crystal; space group; system; functional; remark; result
the reaction SiH3Br* → SiH2Br* + H* on Si-terminated hexagonal MoSi2(10-11); -; -; RPBE//rev-vdW-DF2; "the saddle is mainly another motion than the bond's breaking; further bonds break past the saddle"; energy of the activated complex relative to the reactant in the gas phase 0.50 eV
gas-phase dissociative ionization e⁻ + InMe2(dmae) → InMe2⁺ + dmae + 2 e⁻; -; dmae: 2-dimethylaminoethoxo; PBE0-D3(BJ)//ωB97X-D3(BJ); not checked against measurements; thermodynamic threshold energy at 0 K 9.57 eV
non-crystalline In–Ga–Zn oxide with [In]:[Ga]:[Zn] = 3:1:2; -; "H atom (of a hydroxyl; nearest O at 1.046 and 1.45 Å; its O has Zn at 1.94 Å (which has 4 O), In at 2.13 Å (6 O), In at 2.31 Å (5 O)) at interstitial H (charge +1; as a hydroxyl; nearest metals Zn at 2.3 Å, Zn at 2.4 Å, In at 2.6 Å, In at 2.6 Å and In at 2.8 Å)"; LAK on r²SCAN geometries; "such values missed their lab check, which had only other elements; a learned potential made the glass"; "C_Q (e²qQ/h) of ²H 0.099 MHz; asymmetry parameter η of the electric field gradient tensor 0.08"
sphalerite (ZnS); -; Ge(Zn), in its lowest form at each charge; r2SCAN; not checked against measurements; principal value of the isotropic elastic dipole tensor, P, for q = +1 and E_F = E_VBM (positive = expansive) 5.3 eV
BuNH2 adsorbed on Si(100)-(2×1), with one OH and one H on each dimer, and every OH on the same side of the row; -; coverage 0.85 per nm², intact; ωB97M-V//r²SCAN+rVV10; not checked against measurements; electronic adsorption energy ΔE_ads, exothermic negative -0.89 eV
Cu(111) with adsorbed C6H6; -; -; optB88-vdW//rev-vdW-DF2; the same calculation in rev-vdW-DF2 missed its lab check; "adsorbate binding energy (negative = attractive) -0.68 eV; E_f (vs. CH4(g), H2(g)) 5.60 eV"
rutile TiO2 supercell (8 formula units) with 1 Zn and 2 Ta substituting for Ti atoms; -; lowest arrangement found, stress-free, space group Imm2; r²SCAN+rVV10; not checked against measurements; "ECoN(Ti) 5.9; largest deviation of Ti from its ideal lattice site 0.08 Å; ⟨Zn–X⟩ bond length 2.074 Å; shortest Zn–ligand distance 2.030 Å; ECoN(Zn) 6; largest deviation of Zn from its ideal lattice site 0.01 Å"
non-crystalline In–Ga–Zn oxide with [In]:[Ga]:[Zn] = 2:1:1; -; "O atom (bonded to 3 In; 2.97 Å from the defect) at an O vacancy (charge +2; the missing O was bonded to 2 In and 2 Zn; nearest metals Zn at 1.8 Å, Zn at 2.1 Å, In at 2.3 Å, In at 2.7 Å and Ga at 3.3 Å)"; r2SCAN; "not checked against measurements; a learned potential made the glass; includes a lasting rearrangement of the glass; without the cell's charged background, about 0.2 eV higher per unit of positive charge; with the core hole its sign may differ"; "initial-state chemical shift of the O 1s binding energy from its mean in the defect-free film -0.01 eV; ΔE_B(O 1s, initial state) with respect to the same site in the defect-free cell 0.16 eV"
V; Im-3m; interstitial O, under 1 bar of O2, if no compound forms; RPBE on rescaled r²SCAN geometries; "the same calculation in r2SCAN missed its lab check on heats of solution; run without spin, though r2SCAN would give the crystal moments; beyond the dilute limit, so only a formal value"; "log10 of the oxygen solubility (atoms per host atom) at 100 °C 47.1; log10 of the oxygen solubility (atoms per host atom) at 400 °C 24.2; log10 of the oxygen solubility (atoms per host atom) at 800 °C 13.6"
gaseous disilazane; -; -; binary-encounter-Bethe (BEB) theory on Hartree-Fock orbitals with an ωB97M-V threshold; -; peak electron-impact total ionization cross section (TICS) 10.4 Å²
silicon-rich hydrogenated amorphous silicon nitride (SiN:H) with 13% H (modelled as Si52N56H16); -; reaction Si-H + H2O → Si-OH + H2 of one molecule with one Si-H bond, at one 1.48 Å bond picked as typical, with the attacked Si bonded to 1 H and 3 N, and the leaving H to 1 Si, at the transition state; r²SCAN+rVV10; the glass is a bond-switching model; "QTAIM charge of the attacked Si center 3.09 e; Bader charge on the leaving H atom -0.53 e; Bader charge of the oxygen from the molecule -1.40 e; Bader charge on the transferred H atom 0.50 e"
NiAl; No. 221; Br(i), most stable site, Br next to 4 Ni and 4 Al, Br taken from Br2 gas; RPBE on rescaled r²SCAN geometries; "not checked against measurements; the small cell strains the interstitial, raising its energy"; "E_sol (no ZPE) 7.27 eV; ZPE-corrected solution energy (ZPE from r2SCAN) 7.30 eV"